Crystal & Case & Theory & TS Ru···O distance (bond cleavage) [angstrom] & Magnitude of the imaginary vibrational wavenumber at the saddle point, slab kept rigid [cm⁻¹] & Bader charge on the adsorbate in the transition state (net) [e] & Change in forward activation energy on including zero-point energy [eV] \\
\hline
the reaction Ru(dmbd)(CO)3* → Ru(dmbd)(CO)2* + CO* on Ru(0001) precovered with 1.3 dmbd per nm² & 1.59 nm² cell, dmbd: 2,3-dimethylbutadiene & rev-vdW-DF2 & 3.13 & 81 & -1.26 & -0.05 \\